α-cristobalite SiO2(101) with 4.9 single silanols per nm², surface O atom (bonded to H and Si, and to W of the adsorbate; 0.1 Å above the adsorbate-free surface's top heavy atom) beside the adsorbed product of the step W(CO)6 → W(CO)5* + CO, coverage 0.61 per nm² by r2SCAN+rVV10 (remark: the product may have lower forms) => bond length O-H 0.97 Å, bond length O-Si 1.65 Å, bond length O-W (to the adsorbate) 2.31 Å
hydroxylated (-111) surface of monoclinic HfO₂ with 2.3 terminal and 2.3 bridging OH groups per nm², surface O atom (bonded to H and 3 Hf; donating an H bond to Cl; 1.1 Å below the adsorbate-free surface's top heavy atom) beside reacted SiMe2Cl2 (split into C2H6ClSi (on Hf and O) and Cl (on Hf)), adsorbate coverage of 0.76 per nm² by r2SCAN+rVV10 (remark: other products may be lower) => bond length O-H 0.98 Å, shortest bond length O-Hf 2.20 Å, longest bond length O-Hf 2.43 Å, hydrogen-bond length from H to its acceptor (donated to Cl) 2.27 Å
ZnO(0001) (wurtzite, hydroxylated, 5.6 bridging OH/nm²), surface O atom (bonded to H and Zn, and to Sn of the adsorbate; donating an H bond to O; 0.6 Å above the adsorbate-free surface's top heavy atom) beside the adsorbed product of the step O-SnCl3* + H2O → O-SnCl2(OH)* + HCl (earlier: SnCl4 binds at O-H and loses Cl as HCl), adsorbate coverage of 0.92 per nm² by r2SCAN+rVV10 (remark: the slab has an unscreened polarization field; the product may have lower forms) => bond length O-H 1.01 Å, bond length O-Zn 2.01 Å, bond length O-Sn (to the adsorbate) 2.02 Å, hydrogen-bond length from H to its acceptor (donated to O) 1.63 Å
hydroxylated α-Al₂O₃(0001) surface with 15.3 bridging OH groups per nm², surface O atom (bonded to H and 2 Al, and to Zr of the adsorbate; level with the adsorbate-free surface's top heavy atom) beside the adsorbed product of the step O-H* + O-Zr(C5H5)(NMe2)2* → (O)2Zr(C5H5)(NMe2)* + HNMe2 (earlier: ZrCp(NMe2)3 binds at O-H and loses NMe2 as HNMe2), adsorbate coverage of 0.73 per nm² by r2SCAN+rVV10 (remark: the product may have lower forms) => bond length O-H 0.96 Å, shortest bond length O-Al 1.87 Å, longest bond length O-Al 2.00 Å, bond length O-Zr (to the adsorbate) 2.36 Å
hydroxylated (001) surface of anatase TiO₂ with 4.7 terminal OH groups per nm², surface O atom (bonded to H and Ti, and to Ti of the adsorbate; donating an H bond to O; 0.3 Å below the adsorbate-free surface's top heavy atom) beside the adsorbed product of the step O-TiF3* + H2O → O-TiF2(OH)* + HF (earlier: TiF4 binds at O-H and loses F as HF), adsorbate coverage of 0.78 per nm² by r2SCAN+rVV10 (remark: the real surface's full reconstruction is left out; the product may have lower forms) => bond length O-H 0.99 Å, bond length O-Ti 1.95 Å, bond length O-Ti (to the adsorbate) 2.00 Å, hydrogen-bond length from H to its acceptor (donated to O) 1.62 Å